DFT results

ScAsSe (Pnma) by r2SCAN meta-GGA → mean Bader charge (Sc) 1.71 e, mean Bader charge (As) -0.57 e, mean Bader charge (Se) -1.14 e
magnesium orthogermanate (#74) by r2SCAN meta-GGA → mean Bader charge (Mg) 1.75 e, mean Bader charge (Ge) 2.49 e, mean Bader charge (O) -1.50 e
Rb2Na2BaSb2 (#166) by r2SCAN+rVV10 → mean Bader charge (Rb) 0.68 e, mean Bader charge (Na) 0.77 e, mean Bader charge (Ba) 1.23 e, mean Bader charge (Sb) -2.07 e
Ca3Cu2Ga4 (#12) by r2SCAN meta-GGA → mean Bader charge (Ca) 1.36 e, mean Bader charge (Cu) -0.67 e, mean Bader charge (Ga) -0.68 e